Simulation summary

HSE12s run on ScGe2 [Cmcm], -1% biaxial strain in the (001) plane finished: density of states within about 0.2 eV of the Fermi level = 0.316 states/eV per atom, energy relative to the unstrained cell = 2.021 meV/atom, mean in-plane stress, positive in tension = -1.816 GPa
HSE06 run on monoclinic Pb₂ZnSnSe₄ [P2/m] finished: density of states within about 0.2 eV of the Fermi level = 0.029 states/eV per atom
PBEsol run on beta-MoB2 [R-3m], at 5 GPa finished: density of states within about 0.2 eV of the Fermi level = 0.303 states/eV per atom
r²SCAN run on TbCo2B2 [I4/mmm] (remark: not the ground state) finished: density of states within about 0.2 eV of the Fermi level = 0.979 states/eV per atom, spin polarisation near the Fermi level = -66.36 %, largest spin moment on one atom = 6.082 μB